{"compound": "hydroxylated α-cristobalite SiO2(101) (single silanols, 4.9 OH/nm²)", "system": "reaction O-AlMeCl* + H → O-AlCl* + CH4 (ligand's removal by a hydrogen atom; following O-H* + AlMe2Cl → O-AlMeCl* + CH4; the grafted Al is bonded to one O and one OH of the surface), cell area 1.63 nm²", "method": "HSE06-D3(BJ)//r²SCAN+rVV10", "remark": "not checked against measurements", "activation energy Ea measured from the adsorbed state [eV]": 0.97, "TS energy relative to isolated reactants [eV]": 0.94, "activation barrier for the reverse reaction, starting from the adsorbed products [eV]": 1.95, "overall activation energy (maximum energy increase from any state to any later state, including desorption) [eV]": 0.97}